According to GGA-PBEsol, the band of the O-H stretch of weakly hydrogen-bonded OH bonded to Si (one mode per cell) at the reacting site after the step O-SiMe3* + SiH2Cl2 → O-SiH2Cl* + SiMe3Cl (earlier: SiMe3(NMe2) binds at O-H and loses NMe2 as HNMe2) on α-cristobalite SiO2(101) with 4.9 single silanols per nm² (1.6 nm² cell) (remark: such values missed their lab check in r2SCAN+rVV10; the product may have lower forms) has a harmonic vibrational frequency of 3579 cm^-1.